Computed values

[r2SCAN+rVV10] a free-standing (111) film of 5 cation layers cut from monoclinic (P21/c) HfO2, with 1 NH3 taken up on each face per 49 Å² cell (remark: not checked against measurements): in-plane surface stress τ in the direction of the 7.26 Å cell vector (positive in tension) = 4.60 N/m, tension-positive surface stress at right angles to the cell's 7.26 Å side = 1.75 N/m, magnitude of the surface shear stress along the 7.26 Å cell edge = 1.17 N/m